First-principles data

Task: estimate the PBEsol on rescaled r2SCAN geometries result for an unsupported (112) film with a thickness of 1.09 nm, made of NbP in #109 (10-atomic-layer slab with inequivalent surfaces, ordered N overlayer adsorbed on the Nb-terminated top at a coverage of 3.4 atoms nm⁻², current in the [1-10] direction at 300 K) (remark: not checked against measurements; functionals differ widely on its moments; very sensitive to the Fermi level).
Answer: ballistic conductance per unit width 2.11 G₀/nm, area-normalized ballistic conductance 0.151 ×10¹⁵ S/m², ballistic conductance per area normalized to the bulk value 2.10, ratio of electrical conductivity to that of the bulk for a common constant relaxation time 0.648 and G_bal/G_bal,clean along the same crystal direction 0.573

Q: What does ωB97M-V//r2SCAN+rVV10 give for the reaction O-Ni(dmamp)* + H2O → O-Ni(OH)* + Hdmamp (co-reactant's ligand exchange; following O-H* + Ni(dmamp)2 → O-Ni(dmamp)* + Hdmamp; the grafted Ni is bonded to one O and one OH of the surface; dmamp = 1-dimethylamino-2-methyl-2-propoxo) on α-cristobalite SiO2(101) with 4.9 single silanols per nm² (1.63 nm² cell) (remark: r2SCAN+rVV10 missed its lab check on barriers; a lower path may exist; a spin crossing wasn't calculated; its electronic state is in doubt; the reference surface isn't in its lowest form; the reference surface relaxed to a lower form)?
A: The apparent activation energy (TS relative to the separated reactants) is 0.14 eV.

Q: What does HSE06 give for Al on Ge's site next to Si on Ge's site in rutile GeO2 in P42/mnm (in its lowest form at each charge) (remark: not checked against measurements)?
A: The defect relaxation volume for q = 0 is -4.0 Å^3.

Task: estimate the ωB97M-V/SMD//B3LYP-D4 result for the aqueous cleavage of the Si-H bond of SiH(NH2)2-H (a cluster model of hydrogen-rich nitride or polysilazane) by water (pure water, 3 explicit water molecules added, via the associative pathway) (remark: this method missed its lab check).
Answer: reactant complex (RC) electronic energy relative to infinitely separated reactants -28.8 kJ mol⁻¹, E_elec rel. to isolated reactants (TS1, Si-O formation/H transfer) 28.7 kJ mol⁻¹, ΔE_elec of the first intermediate (adduct) vs. separated reactants 7.5 kJ mol⁻¹, TS2 electronic energy (2 × H transfer, vs. free reactants) 8.3 kJ mol⁻¹, electronic energy of the second intermediate (adduct) relative to the isolated reactants -66.2 kJ mol⁻¹ and third transition-state electronic energy for 2 hydrogen transfers, referenced to infinitely separated reactants -25.0 kJ mol⁻¹

Q: What does rev-vdW-DF2 on r2SCAN+rVV10 geometries give for the reaction Hf-O + NH3 → Hf-NH2 + H-O of one molecule with one Hf-O bond in amorphous phase of Hf2Si2O5N2 (at one 1.89 Å bond picked as typical, with the attacked Hf bonded to 3 O and 2 N, and the leaving O to 1 Si and 1 Hf at an angle of 157° to the bond) (remark: not checked against measurements; a learned potential made the glass; the search is unsure in glasses with a metal)?
A: The ΔE(free molecule + empty glass → pre-reaction complex) is -0.51 eV.

Task: estimate the r²SCAN result for Ce-doped polar orthorhombic HfO2 (Pca2₁) with Ce on 12.5% of cation sites (biaxially strained (0%) (001) film, single Hf28Ce4O64 SQS, coherent polarization reversal, O-crossing path through Pbcm (cation planes traversed)) (remark: the same calculation in r2SCAN+rVV10 missed its lab check; real films switch at far lower fields).
Answer: intrinsic coercive field for forward switching, from the steepest slope of the energy path 17.0 MV/cm and ideal coercive field from the steepest point of the switching energy profile, backward 17.0 MV/cm

Task: estimate the r²SCAN result for the nitrogen-calcium pair (N_O–Ca_Hf) in monoclinic HfO2 (most stable configuration of each charge state) (remark: its two charges lie on unlike sites or axes; not checked against measurements).
Answer: double donor level (2+/1+) above Ev 0.82 eV, pressure dependence of the (+2/+1) level above EV, d(ET − EV)/dP 5 meV/GPa and pressure coefficient of EC − ε(+2/+1) 1 meV/GPa

Task: estimate the harmonic transition-state theory on optB88-vdW//rev-vdW-DF2 result for the reaction CH3CH2OH* → CH3CHOH* + H* on Mo(110) precovered with 1.7 C6H6 per nm² (1.75 nm² cell) (remark: the same calculation in rev-vdW-DF2 missed its lab check on clean surfaces' barriers).
Answer: log10 of the rate constant of the forward reaction in s⁻¹ at 200 °C 6.7, log10 of the rate constant of the forward reaction in s⁻¹ at 300 °C 7.7, log10 of the rate constant of the forward reaction in s⁻¹ at 400 °C 8.4 and log10(k_rev/s⁻¹) at 300 °C, per site at unit coverages 4.4

Q: What does harmonic transition-state theory on RPBE//rev-vdW-DF2 give for the bond-breaking step that turns adsorbed CHN(CH)CHCHN into adsorbed CHN(C)CHCHN plus hydrogen adatom on Co/Si-terminated CoSi2(110) (remark: the surface itself rearranges)?
A: The log10(k_rev/s⁻¹) at 300 °C, per site at unit coverages is 9.8.

Q: What does HISS give for substitutional antimony on the zirconium site in monoclinic ZrO2 in #14 (total magnetization (μB): 1 for q = 0, 0 for q = -1) (remark: one charge is never the lowest (negative U); the host also self-traps holes; such barriers missed their lab check, and real ones can be far lower)?
A: The classical thermal barrier for hole capture from the 1D configuration-coordinate model, starting charge state -1 is 1.24 eV and the hole capture barrier from Marcus theory (initial charge state -1) is 0.81 eV.

Q: What does HSE06 on r2SCAN+rVV10 geometries give for tetragonal (P42/nmc) HfO2 co-doped with 9.38 at.% Y and 9.38 at.% P (cation basis) (0 GPa, Hf26Y3P3O64 quasirandom supercell, single configuration) (remark: not checked against measurements; the tetragonal cell is distorted, and is tetragonal only on average)?
A: The calculated energy gap (counting any defect levels) is 5.99 eV.

Task: estimate the transition-state theory on r2SCAN+rVV10 result for a single Ru atom adsorbed at an A-type, square-microfaceted step of Os(0001) (remark: this method missed its lab check on barriers).
Answer: k_edge per path for hopping along the step foot (T = 25 °C) 3.2e-09 s⁻¹, k_edge per path for hopping along the step foot (T = 100 °C) 6.2e-05 s⁻¹, k_edge per path for hopping along the step foot (T = 250 °C) 4.8 s⁻¹ and k_edge per path for hopping along the step foot (T = 400 °C) 2500 s⁻¹

Task: estimate the harmonic transition-state theory on rev-vdW-DF2 result for CH3CH2I* dissociation to CH2CH2I* + H* on CO/Ru(0001) with 9.8 CO species/nm² (in-plane cell area 1.02 nm²) (remark: this method missed its lab check on clean surfaces' barriers; only an estimate, as no saddle converged; further bonds break past the saddle).
Answer: log10 of the rate constant of the forward reaction in s⁻¹ at 200 °C 1.3, log10 of the rate constant of the forward reaction in s⁻¹ at 300 °C 3.1 and log10 of the rate constant of the forward reaction in s⁻¹ at 400 °C 4.4

Task: estimate the r²SCAN result for an In atom (bonded to 6 O; to 5 O without the defect; 3.59 Å from the defect) at an O vacancy holding one H (charge +1; as H on metal; the missing O was bonded to 4 In; nearest metals In at 1.9 Å, In at 2.3 Å, In at 2.6 Å, In at 2.8 Å and In at 3.3 Å) in amorphous In-Ga oxide (In:Ga = 3:1) (remark: not checked against measurements; a learned potential made the glass; without the cell's charged background, about 0.2 eV higher per unit of positive charge; with the core hole its sign may differ).
Answer: initial-state In 1s binding energy relative to the average for indium in the defect-free film -0.09 eV and initial-state indium 1s core-electron binding energy minus that of the same atom without the defect -0.19 eV

Q: What does r2SCAN+rVV10//rev-vdW-DF2 give for ScI3* → ScI2* + I* on Sc-precovered Al/Sc-terminated Al3Sc(111) (10.3 Sc/nm²) (in-plane cell area 1.16 nm²) (remark: the same calculation in rev-vdW-DF2 missed its lab check on clean surfaces' barriers; the saddle has no imaginary mode on a rigid slab; the top lies below the separated reactants or products)?
A: The transition-state level on the energy profile, with the gas-phase reactant as zero is -4.45 eV and the ETS(covered) − ETS(clean), both relative to the gas phase is -1.49 eV.

Task: estimate the HISS result for substitutional Cl on the O site in amorphous Ga-Zn-O (Ga:Zn = 1:2) (Fermi level at the CB minimum, reservoirs ½Cl2 and ½O2) (remark: a learned potential made the glass; not checked against measurements; some of its traps are shallow in r2SCAN, and may ionise in a larger cell).
Answer: SD of E_form over sites (charge state -1) 0.62 eV

Task: estimate the DD-PBE0 on HSE06 geometries result for phosphorus on the gallium site in zinc-blende GaP (charge +1, spin 1/2, about C3v symmetry, nucleus: Ga with 4 P at 2.35 to 2.43 Å, 4.57 Å from the atom with the most spin, mean of 6 alike) (remark: the isotropic part lacks core polarization).
Answer: isotropic hf interaction constant a of ⁶⁹Ga -4.48 MHz and b(⁶⁹Ga) (axial hf term, A∥ = a + 2b) -0.47 MHz

Q: What does LAK on r2SCAN geometries give for AlP (F-43m) with S on 6.25% of the P sites (1.5×10²¹ cm⁻³) (periodic array of neutral dopants, at the undoped r2SCAN lattice, no spin-orbit coupling) (remark: not checked against measurements)?
A: The number of free electrons donated by each dopant atom is 1.

Q: What does GGA-PBEsol give for zinc blende Al0.75Sc0.25N with As on 8.33% of the anion sites (stress-free, one quasi-random Al36Sc12N44As4 cell) (remark: not checked against measurements)?
A: The relative energy with respect to the wurtzite phase is 104.2 meV per formula unit.

Q: What does HSE06//r2SCAN+rVV10 give for the reaction HF(g) → F(surface) + 1/2 H2(g) on initially bare GaAs(110), after adsorbing 17.7 F per nm² (1.35 nm² cell) (remark: r2SCAN+rVV10 missed its lab check on metals; a rebuilt layer, which a real surface needn't reach)?
A: The average ΔE of reaction over the coverage range from zero to the present coverage is -0.35 eV.

Task: estimate the ωB97X-D3(BJ) result for the pre-reaction complex of the gas-phase silylation RhCl3 + SiHCl3 → Rh(SiCl3)Cl2 + HCl (spin multiplicity 1).
Answer: bond length d_Rh–H of the additional bond between the two reacting species 1.53 angstrom, MBO of the extra Rh–H bond between the two reactants 0.63, bond length d_Rh–Cl of the additional bond between the two reacting species 2.56 angstrom, MBO of the extra Rh–Cl bond between the two reactants 0.38 and Hirshfeld group charge Q of the atoms originating from the first reactant -0.36 e

Task: estimate the r²SCAN result for Ga2O3 in #167 (corundum structure, (0001)[-1100] shear, all other stress components relaxed).
Answer: normal strain εn across the shear plane at γ = 1.4% 0.0 %, normal strain εn across the shear plane at γ = 3.5% 0.1 %, normal strain εn across the shear plane at γ = 7% 0.3 %, normal strain εn across the shear plane at γ = 10.5% 0.6 % and normal strain εn across the shear plane at γ = 14% 1.2 %

Task: estimate the HSE06 on r2SCAN geometries result for a Zn atom (bonded to 4 O; 2.58 Å from the defect) at interstitial H (charge -1; as a hydroxyl; nearest metals Ga at 2.5 Å, Zn at 2.6 Å, Ga at 2.7 Å, Zn at 2.7 Å and Zn at 2.9 Å) in gallium zinc oxide (amorphous, 2 Ga per 1 Zn) (remark: such values missed their lab check; a learned potential made the glass; metals trap two of the electrons; includes a lasting rearrangement of the glass).
Answer: zinc-67 quadrupolar coupling C_Q -10.8 MHz

Q: What does HSE06 ΔSCF on r2SCAN+rVV10 geometries give for an F atom (bonded to Al of the surface; one of 2 alike) of reacted XeF2 (split into Xe (on Al) and 2 × F (on Al)) on clean AlN(10-10) (areal coverage of 1.08 per square nanometer) (remark: its lab check passed, but had no case like this; other products may be lower)?
A: The F 1s BE (vs. E_vac of the adsorbate-free surface, one-point calibration to experiment) is 689.07 eV.

Task: estimate the HSE06 result for Ba on Mo's site in 2H-MoSe2 in P63/mmc.
Answer: d_min(Ba–Se), q = +1 2.80 angstrom, Ba off-site displacement, q = +1 0.69 angstrom, d_min(Ba–Se), q = 0 2.83 angstrom, Ba off-site displacement, q = 0 0.53 angstrom, d_min(Ba–Se), q = -1 2.85 angstrom and Ba off-site displacement, q = -1 0.32 angstrom

Q: What does rev-vdW-DF2//r2SCAN+rVV10 give for the removal of one surface atom as SiF(g) on silicon (100)-(2×1) with a single bromine on each dimer atom, after 3.4 Br per nm² are replaced by fluorine (surface area of 1.18 nm² per cell) (remark: not checked against measurements; an upper bound)?
A: The E_rem, lowest value among the sites found, any ligands sourced from the surface is 5.59 eV.

Task: estimate the r²SCAN result for an added carbon atom in amorphous W36Si14N50 (in one cell, at the most stable site, with nearby atoms Si 1.82, W 2.19, W 2.20, W 2.31, W 2.45, W 2.71 Å away) (remark: a learned potential made the glass).
Answer: Bader charge on C -1.99 e, partial atomic volume Ω_C (rough estimate) 4.6 Å^3 and Δr_max over all host atoms (found for N) 1.47 angstrom

Q: What does rev-vdW-DF2 give for the reaction Al(dmap)(CH3)2* → Al(CH3)2* + dmap* on Al/Cu-terminated θ-CuAl2(101) (dmap: 1-dimethylamino-2-propoxide) (remark: this method missed its lab check; DFT didn't follow the whole path)?
A: The ETS − EIS, with the adsorbed reactant as initial state is 0.79 eV and the transition-state level on the energy profile, with the gas-phase reactant as zero is -0.68 eV.

Q: What does HSE06 give for the oxygen monovacancy in the near-interface region of HfO2/SiO2 on (001) Si0.75Ge0.25 under Si-matched in-plane strain (2.5 Å from the upper (001) face of Si0.75Ge0.25, interface 1, into amorphous SiO2, 2 Si bonded) (remark: one site in one model; one charge is only metastable; this method missed its lab check)?
A: The (+1/0) charge transition level above the VBM of Si0.75Ge0.25 is -2.29 eV, the (+1/0) charge transition level below the CBM of Si0.75Ge0.25 is 3.21 eV, the thermodynamic transition level ε(+1/0) relative to the valence band maximum of amorphous SiO2 is 1.74 eV, the EC − Et (+1/0, a-SiO2) is 5.73 eV, the thermodynamic transition level ε(+1/0) relative to the valence band maximum of amorphous HfO2 is 1.16 eV and the EC − Et (+1/0, a-HfO2) is 4.39 eV.

Task: estimate the HISS result for interstitial O near the interface of amorphous Al2O3 on amorphous In3GaZn2O8 (7.3 Å into the amorphous In3GaZn2O8 from interface 2, bonded to 1 In + 1 O + 1 Zn at charge +2, bonded to 2 In + 2 Zn at charge -2) (remark: one site in one model; not converged with the cell's size; the same calculation in HSE06 missed its lab check).
Answer: thermodynamic transition level ε(+2/0) relative to the valence band maximum of amorphous In3GaZn2O8 1.49 eV

Q: What does HSE06 on r2SCAN geometries give for an O atom (neighbours Zn at 2.01 Å (which has 4 O), In at 2.11 Å (5 O), In at 2.11 Å (6 O); 2.48 Å from the defect) at an O vacancy with one H 3.8 Å away (charge -1; as H on metal; the missing O was bonded to 3 In and 1 Zn; the metals nearest to the vacant site are Zn at 1.8 Å, In at 1.8 Å, In at 2.2 Å, Zn at 2.9 Å and In at 3.2 Å) in indium zinc oxide (amorphous, 2 In per 1 Zn) (remark: such values missed their lab check; a learned potential made the glass; it may ionize in a larger cell; metals trap two of the electrons, and in HSE06 such forms are almost never as stable as charge +1; the sign means little, as η is near 1)?
A: The ¹⁷O NMR quadrupolar coupling parameter C_Q is -4.07 MHz and the EFG asymmetry parameter η is 0.97.

Q: What does LDA on rescaled PBEsol geometries give for the Co impurity on the (111) surface of Cu in #225 ((332) vicinal, no reconstruction, step B (close-packed, triangular microfacet), 11.7 Å terraces, 1 Co/7.6 Å of step) (remark: the same calculation in r2SCAN+rVV10 missed its lab check)?
A: The step binding energy (most stable step site vs. most stable terrace site, positive if the step is favored) is 0.26 eV, the shift in step-edge energy per unit length for terrace-to-step transfer of cobalt is -34 meV/Å, the dilute-limit Boltzmann estimate of log10(best step site occupancy/best terrace site occupancy) at 25 °C is 4.3, the dilute-limit Boltzmann estimate of log10(best step site occupancy/best terrace site occupancy) at 200 °C is 2.7 and the dilute-limit Boltzmann estimate of log10(best step site occupancy/best terrace site occupancy) at 400 °C is 1.9.